First-principles data

orthorhombic intermetallic MnPdCu₁₄ (Amm2, orthorhombic) by r2SCAN => per-atom electron population of the occupied Mn(3d) states 5.6, manganese 3d band centre (filled states only, Fermi level at zero) -3.41 eV, per-atom electron population of the occupied Pd(4d) states 9.5, palladium 4d band centre (filled states only, Fermi level at zero) -3.59 eV, per-atom electron population of the occupied Cu(3d) states 9.8, copper 3d band centre (filled states only, Fermi level at zero) -2.98 eV
CrRh4Zn3 (Pmmm) by r2SCAN => per-atom electron population of the occupied Cr(3d) states 4.8, chromium 3d band centre (filled states only, Fermi level at zero) -2.16 eV, per-atom electron population of the occupied Rh(4d) states 8.6, rhodium 4d band centre (filled states only, Fermi level at zero) -2.31 eV, per-atom electron population of the occupied Zn(3d) states 10, zinc 3d band centre (filled states only, Fermi level at zero) -6.83 eV
scheelite ZrGeO₄ by r2SCAN => per-atom electron population of the occupied Zr(4d) states 1.7, occupied Zr 4d band center relative to the valence band maximum -3.35 eV, per-atom electron population of the occupied Ge(4s) states 0.5, occupied Ge 4s band center relative to the valence band maximum -7.13 eV, per-atom electron population of the occupied Ge(4p) states 0.9, occupied Ge 4p band center relative to the valence band maximum -4.30 eV
monoclinic AmB₄O₈ (C2/c, monoclinic) by r2SCAN => per-atom electron population of the occupied Am(6d) states 1.2, occupied Am 6d band center relative to the valence band maximum -3.54 eV, per-atom electron population of the occupied Am(5f) states 5.8, occupied Am 5f band center relative to the valence band maximum -1.23 eV, per-atom electron population of the occupied B(2p) states 1.1, occupied B 2p band center relative to the valence band maximum -6.24 eV
monoclinic strontium copper zinc fluoride SrCuZnF₆ (C2, monoclinic) by r2SCAN+U => per-atom electron population of the occupied Cu(3d) states 9.1, occupied Cu 3d band center relative to the valence band maximum -2.94 eV, per-atom electron population of the occupied Zn(3d) states 10, occupied Zn 3d band center relative to the valence band maximum -3.25 eV, per-atom electron population of the occupied F(2p) states 5.8, occupied F 2p band center relative to the valence band maximum -2.99 eV
monoclinic C₁₀H₁₆BrCuN₄S₂ (C2/c, monoclinic) by r2SCAN+rVV10 => per-atom electron population of the occupied C(2p) states 2.8, occupied C 2p band center relative to the valence band maximum -6.42 eV, per-atom electron population of the occupied S(3p) states 4.5, occupied S 3p band center relative to the valence band maximum -2.81 eV, per-atom electron population of the occupied Br(4p) states 5.7, occupied Br 4p band center relative to the valence band maximum -2.06 eV
rhombohedral intermetallic Sc₂CrRe₃ (R-3m, rhombohedral) by r2SCAN => per-atom electron population of the occupied Sc(3d) states 1.8, scandium 3d band centre (filled states only, Fermi level at zero) -1.75 eV, per-atom electron population of the occupied Cr(3d) states 5.1, chromium 3d band centre (filled states only, Fermi level at zero) -1.93 eV, per-atom electron population of the occupied Re(5d) states 6.0, rhenium 5d band centre (filled states only, Fermi level at zero) -2.80 eV
monoclinic Ga₃O₃N (Pm, monoclinic) by r2SCAN => per-atom electron population of the occupied Ga(4s) states 0.6, occupied Ga 4s band center relative to the valence band maximum -7.04 eV, per-atom electron population of the occupied Ga(4p) states 0.8, occupied Ga 4p band center relative to the valence band maximum -4.29 eV, per-atom electron population of the occupied O(2p) states 4.9, occupied O 2p band center relative to the valence band maximum -4.05 eV
rhombohedral Ba₆Tc₂ON₆ (R-3, rhombohedral) by r2SCAN => per-atom electron population of the occupied N(2p) states 4.2, nitrogen 2p band centre (filled states only, Fermi level at zero) -3.88 eV
Sc2Ni3Si5 (Ibam) by r2SCAN => per-atom electron population of the occupied Sc(3d) states 2.0, scandium 3d band centre (filled states only, Fermi level at zero) -2.66 eV, per-atom electron population of the occupied Ni(3d) states 8.9, nickel 3d band centre (filled states only, Fermi level at zero) -3.13 eV, per-atom electron population of the occupied Si(3p) states 3.0, silicon 3p band centre (filled states only, Fermi level at zero) -4.62 eV
cubic tantalum nickel silicide Ta₃Ni₂Si (Fd-3m, cubic) by r2SCAN => per-atom electron population of the occupied Ta(5d) states 4.1, tantalum 5d band centre (filled states only, Fermi level at zero) -2.54 eV, per-atom electron population of the occupied Ni(3d) states 8.8, nickel 3d band centre (filled states only, Fermi level at zero) -2.71 eV, per-atom electron population of the occupied Si(3p) states 3.2, silicon 3p band centre (filled states only, Fermi level at zero) -4.64 eV
tetragonal rubidium potassium scandium fluoride Rb₂KScF₆ (I4/m, tetragonal) by r2SCAN => per-atom electron population of the occupied F(2p) states 5.7, occupied F 2p band center relative to the valence band maximum -0.77 eV
hexagonal Pu₃Br₃F₅ (P-62m, hexagonal) by r2SCAN+U => per-atom electron population of the occupied Pu(6d) states 0.9, plutonium 6d band centre (filled states only, Fermi level at zero) -6.52 eV, per-atom electron population of the occupied Pu(5f) states 5.5, plutonium 5f band centre (filled states only, Fermi level at zero) -1.77 eV, per-atom electron population of the occupied Br(4p) states 5.3, bromine 4p band centre (filled states only, Fermi level at zero) -4.21 eV
tetragonal intermetallic FeRuRh₂ (I4/mmm, tetragonal) by r2SCAN => per-atom electron population of the occupied Fe(3d) states 6.4, iron 3d band centre (filled states only, Fermi level at zero) -3.53 eV, per-atom electron population of the occupied Ru(4d) states 7.3, ruthenium 4d band centre (filled states only, Fermi level at zero) -2.83 eV, per-atom electron population of the occupied Rh(4d) states 8.2, rhodium 4d band centre (filled states only, Fermi level at zero) -3.10 eV
triclinic manganese tin fluoride MnSnF₄ (P-1, triclinic) by r2SCAN+U => per-atom electron population of the occupied Mn(3d) states 5.1, occupied Mn 3d band center relative to the valence band maximum -1.77 eV, per-atom electron population of the occupied Sn(5s) states 1.8, occupied Sn 5s band center relative to the valence band maximum -3.76 eV, per-atom electron population of the occupied Sn(5p) states 0.8, occupied Sn 5p band center relative to the valence band maximum -4.20 eV
ScNb4C4 (I4/m) by r2SCAN => per-atom electron population of the occupied Sc(3d) states 1.8, scandium 3d band centre (filled states only, Fermi level at zero) -2.67 eV, per-atom electron population of the occupied Nb(4d) states 4.0, per-atom electron population of the occupied C(2p) states 3.2, carbon 2p band centre (filled states only, Fermi level at zero) -4.32 eV
tetragonal Na₂GeTeS₄ (I-4, tetragonal) by r2SCAN => per-atom electron population of the occupied Ge(4s) states 1.2, occupied Ge 4s band center relative to the valence band maximum -10.03 eV, per-atom electron population of the occupied Ge(4p) states 2.2, per-atom electron population of the occupied Te(5s) states 1.9, occupied Te 5s band center relative to the valence band maximum -10.44 eV, per-atom electron population of the occupied Te(5p) states 3.6
monoclinic potassium silver copper selenide KAg₂CuSe₂ (C2/m, monoclinic) by r2SCAN => per-atom electron population of the occupied Se(4p) states 5.0, occupied Se 4p band center relative to the valence band maximum -3.28 eV
L10 VIr by r2SCAN => per-atom electron population of the occupied V(3d) states 3.8, vanadium 3d band centre (filled states only, Fermi level at zero) -2.22 eV, per-atom electron population of the occupied Ir(5d) states 7.9, iridium 5d band centre (filled states only, Fermi level at zero) -3.56 eV
orthorhombic intermetallic Mg₆ZnGa (Amm2, orthorhombic) by r2SCAN => per-atom electron population of the occupied Zn(3d) states 10, zinc 3d band centre (filled states only, Fermi level at zero) -7.46 eV, per-atom electron population of the occupied Ga(4s) states 1.8, gallium 4s band centre (filled states only, Fermi level at zero) -6.15 eV, per-atom electron population of the occupied Ga(4p) states 3.5, gallium 4p band centre (filled states only, Fermi level at zero) -2.79 eV
hexagonal intermetallic SrPt₄Ga₆ (P-6m2, hexagonal) by r2SCAN => per-atom electron population of the occupied Pt(5d) states 9.0, platinum 5d band centre (filled states only, Fermi level at zero) -3.80 eV, per-atom electron population of the occupied Ga(4s) states 1.2, gallium 4s band centre (filled states only, Fermi level at zero) -6.68 eV, per-atom electron population of the occupied Ga(4p) states 2.1, gallium 4p band centre (filled states only, Fermi level at zero) -4.01 eV
CsICl2 (R-3m) by r2SCAN+rVV10 => per-atom electron population of the occupied Cs(5p) states 6.0, occupied Cs 5p band center relative to the valence band maximum -6.81 eV, per-atom electron population of the occupied I(5p) states 4.8, occupied I 5p band center relative to the valence band maximum -1.30 eV, per-atom electron population of the occupied Cl(3p) states 5.5, occupied Cl 3p band center relative to the valence band maximum -1.98 eV
orthorhombic intermetallic Y₂Cu₂Sn₃ (Cmcm, orthorhombic) by r2SCAN => per-atom electron population of the occupied Sn(5p) states 3.0, tin 5p band centre (filled states only, Fermi level at zero) -3.16 eV
monoclinic lithium lead indium bromide LiPbInBr₄ (P2₁/m, monoclinic) by r2SCAN+rVV10 => per-atom electron population of the occupied Pb(6s) states 2.0, occupied Pb 6s band center relative to the valence band maximum -6.97 eV, per-atom electron population of the occupied Pb(6p) states 1.3, per-atom electron population of the occupied In(5s) states 1.9, occupied In 5s band center relative to the valence band maximum -2.11 eV, per-atom electron population of the occupied In(5p) states 0.8
orthorhombic lithium lead uranium sulfide LiPbUS₄ (Imma, orthorhombic) by r2SCAN => per-atom electron population of the occupied Pb(6s) states 1.9, occupied Pb 6s band center relative to the valence band maximum -6.76 eV, per-atom electron population of the occupied Pb(6p) states 1.4, per-atom electron population of the occupied U(6d) states 2.6, per-atom electron population of the occupied U(5f) states 2.8, occupied U 5f band center relative to the valence band maximum -1.04 eV
Ba2AgGaN (P21/m) by r2SCAN+rVV10 => per-atom electron population of the occupied Ga(4p) states 2.0, gallium 4p band centre (filled states only, Fermi level at zero) -2.33 eV, per-atom electron population of the occupied N(2p) states 4.5, nitrogen 2p band centre (filled states only, Fermi level at zero) -2.51 eV
monoclinic silver nickel fluoride Ag₅Ni₂F₁₂ (C2/m, monoclinic) by r2SCAN+U => per-atom electron population of the occupied Ag(4d) states 9.6, occupied Ag 4d band center relative to the valence band maximum -1.78 eV, per-atom electron population of the occupied Ni(3d) states 8.1, occupied Ni 3d band center relative to the valence band maximum -2.32 eV, per-atom electron population of the occupied F(2p) states 5.7, occupied F 2p band center relative to the valence band maximum -3.79 eV
rhombohedral cesium rubidium silver antimonide CsRb₂Ag₃Sb₂ (R-3m, rhombohedral) by r2SCAN+rVV10 => per-atom electron population of the occupied Sb(5s) states 1.7, occupied Sb 5s band center relative to the valence band maximum -8.20 eV, per-atom electron population of the occupied Sb(5p) states 4.4, occupied Sb 5p band center relative to the valence band maximum -1.08 eV
trigonal Fr₂MnTe₂S₆ (P-3c1, trigonal) by r2SCAN+rVV10 => per-atom electron population of the occupied Mn(3d) states 5.3, occupied Mn 3d band center relative to the valence band maximum -2.60 eV, per-atom electron population of the occupied Te(5s) states 1.8, occupied Te 5s band center relative to the valence band maximum -12.60 eV, per-atom electron population of the occupied Te(5p) states 3.2, per-atom electron population of the occupied S(3p) states 4.8
tetragonal intermetallic Nb₃Mo₂ (I4/mmm, tetragonal) by r2SCAN => per-atom electron population of the occupied Nb(4d) states 4.2, niobium 4d band centre (filled states only, Fermi level at zero) -1.95 eV, per-atom electron population of the occupied Mo(4d) states 5.3, molybdenum 4d band centre (filled states only, Fermi level at zero) -1.94 eV
orthorhombic CuAsO₃ (Pmma, orthorhombic) by r2SCAN+rVV10 => per-atom electron population of the occupied Cu(3d) states 9.3, copper 3d band centre (filled states only, Fermi level at zero) -2.62 eV, per-atom electron population of the occupied As(4s) states 0.9, arsenic 4s band centre (filled states only, Fermi level at zero) -8.83 eV, per-atom electron population of the occupied As(4p) states 1.4, arsenic 4p band centre (filled states only, Fermi level at zero) -6.35 eV
monoclinic palladium tin selenide PdSn₄Se₃ (Pm, monoclinic) by r2SCAN+rVV10 => per-atom electron population of the occupied Pd(4d) states 9.4, palladium 4d band centre (filled states only, Fermi level at zero) -2.97 eV, per-atom electron population of the occupied Sn(5s) states 1.7, tin 5s band centre (filled states only, Fermi level at zero) -6.34 eV, per-atom electron population of the occupied Sn(5p) states 2.0, per-atom electron population of the occupied Se(4p) states 4.5